First-principles data

Task: estimate the TASK result for Hf2PtSe4Te2 (Cm) (remark: doubtful).
Answer: mean electron effective mass 1.85 m_e

Q: What does r2SCAN meta-GGA give for BaSr3SeTe3 (Amm2) (remark: doubtful)?
A: The mean electron effective mass is 0.38 m_e.

Q: What does DFT (PBEsol) give for CsBiSTe (R3m)?
A: The mean electron effective mass is 0.16 m_e.

Task: estimate the rev-vdW-DF2 result for InGa2Te2Se (Cm).
Answer: mean electron effective mass 0.16 m_e

Q: What does r2SCAN meta-GGA give for HfSn2GeO8 (Immm)?
A: The mean electron effective mass is 0.29 m_e.

Task: estimate the HSE06 hybrid DFT result for Ge4Sn2SeTe5 (Cm) (remark: doubtful: the cells may differ in a second way, such as a distortion that only some of them made, so their differences needn't come from the stated change).
Answer: mean electron effective mass 0.15 m_e

Q: What does rMS-RPBEl give for MgLaInSiO6 (I-4)?
A: The mean electron effective mass is 0.43 m_e.

Q: What does r2SCAN meta-GGA give for Sr2Bi2O2Te3 (C2/m) (remark: doubtful)?
A: The mean electron effective mass is 0.34 m_e.

Task: estimate the r2SCAN meta-GGA result for ordered Pb2SnTe2.5Se0.5 (C2/m) (remark: doubtful).
Answer: mean electron effective mass 0.15 m_e

Q: What does rev-vdW-DF2 give for ordered MoS0.5Te0.75Se0.75 (Pm)?
A: The mean electron effective mass is 0.63 m_e.

Q: What does MS-PBEl give for SnGe3RuP4 (P1)?
A: The mean electron effective mass is 0.23 m_e.

Task: estimate the WC result for AgCuAl2Te4 (I-42m).
Answer: mean electron effective mass 0.09 m_e